r²SCAN predicts that Nd3Rh7Sb4 in C2/m, No. 12 (remark: 4f moments left out) has a net magnetization of 0.00 μB per atom.